Calculated properties

A Nb substitutional on Rh in cubic Al1 Rh1 (Pm$\bar{3}$m) was studied in RPBE on r²SCAN geometries, where its local magnetic moment on Nb equals 0 μ_B.